Calculated properties

Calculations on TiAgIn(001) surface (C2/m, No. 12) (9.6 Å thick film) with r2SCAN (remark: doubtful: a label or description may not fit the structure that was computed) yield an electronic DOS in a window of about ±0.2 eV centered on the Fermi energy of 0.589 states/eV per atom, a spin polarization near the Fermi level of 14.13 % and a maximum site-projected spin moment of 1.351 μB.
With PBEsol, we obtain for Au_{Pt} in Pt₄Cu₃Al (C2/m, No. 12) (substituted fraction x = 1/16) a substitution energy of 0.4 eV.
With r2SCAN, we obtain for V_{Sb}[0] (9-fold site) in ZrSb (Cmcm, No. 63) (36-atom simulation cell) a mean radial displacement of the defect's first coordination shell (positive outward) of 0.009 Å and a displacement d_max of the most displaced host atom of 0.307 Å.
With WC, we obtain for RuPt₃Cu₂Al₂ (Fmmm, No. 69) (remark: doubtful: it includes the strain energy of another functional's geometry) a ΔEf of -0.5 eV per atom.
With LDA, we obtain for Bi_{Cu} in chalcopyrite CuBS₂ (substituted fraction x = 1/8) (remark: doubtful) a total spin moment per cell of 0.252 μB and a maximum site-projected spin moment of 0.042 μB.
Calculations on Au_{Pd} in TaPd (P4/nmm, No. 129) (substituted fraction x = 1/16) with r2SCAN yield a unit-cell parameter a of 3.295 Å, a c lattice constant of 6.068 Å, an average distance from the dopant site to its 14 nearest neighbors of 2.966 Å and a ΔV/V (per-atom volumes) of 0.419 %.
Calculations on Cd₃HgSe₃S (Amm2, No. 38) with r2SCAN yield an electron effective mass m* of 0.06 m₀.
Calculations on chromium diphosphide(100) surface (C2/m, No. 12) (3.5 Å thick film) with r2SCAN+rVV10 (remark: doubtful: it includes the strain energy of another functional's geometry) yield a γ_surf of 1.6 J m-2.
Calculations on the (10-10) surface of Y3PtPd2In3 (P-62m) (19.7 Å film) with HSE12s yield a work function of 3.4 eV.
With PBEsol, we obtain for Zr6RuTe2 (P31m) an electronic DOS in a window of about ±0.4 eV centered on the Fermi energy of 0.806 states/eV per atom.
With HSE06, we obtain for MgNiO₂ (Pmmm, No. 47) a computed largest eigenvalue gap in the neighborhood of the Fermi level of 4.736 eV, a computed energy of the lowest unoccupied state relative to the highest occupied state of 4.736 eV and a maximum site-projected spin moment of 1.689 μB.
With r2SCAN, we obtain for Sb_{Si} in chalcopyrite zinc silicon phosphide (I4̄2d, No. 122) (substituted fraction x = 1/8) a unit-cell parameter a of 5.417 Å, a c lattice constant of 10.60 Å, an average distance from the dopant site to its 4 nearest neighbors of 2.557 Å and a ΔV/V (per-atom volumes) of 2.769 %.
Calculations on Ti5C2N3 (Immm) with WC (remark: doubtful: it includes the strain energy of another functional's geometry) yield a ΔEf of -1.7 eV per atom.
Calculations on the (110) surface of MgRuNiAl (F-43m) (12.6 Å film) with optB88-vdW yield a work function of 4.2 eV.
With SCAN+rVV10, we obtain for a neutral F vacancy in Li2WF6 (P-31m) (27-atom cell) an electronic DOS in a window of about ±0.4 eV centered on the Fermi energy of 0.805 states/eV per atom.
Calculations on a neutral Pd-on-Pt antisite in Sc4Pt2PdCu (R-3m) (32-atom cell, from the pure elements) with r2SCAN yield an E_form of 0.9 eV.